GW (G0W0 from r2SCAN) gives cubic double perovskite strontium aluminum tantalate a computed band-gap energy of 6.0 eV.